Simulation summary

crystal, space group, theory, enthalpy of formation [eV per atom]
BaIn₂Se₂Te₂, "C2, monoclinic", MACE-MPA-0 (machine-learned potential), -0.90
GaHfRhRu, "F4̄3m, cubic", DFT-LDA, -0.82